Computed values

HSE06 hybrid DFT predicts that the Si_Hf-Sr_Hf associate in baddeleyite-type HfO2 (charge -1, spin 1/2, about C1 symmetry, nucleus: Hf with 7 O at 2.01 to 2.33 Å, 2.1 Å from the atom with the most spin) (remark: this charge is never the stable one; the isotropic part lacks core polarization) has a ¹⁷⁷Hf HFC principal value A_ii (lowest in magnitude) of -9.71 MHz, a principal component of A(¹⁷⁷Hf) with the second-largest magnitude of -11.3 MHz and a ¹⁷⁷Hf HFC principal value A_ii (greatest in magnitude) of -12.0 MHz.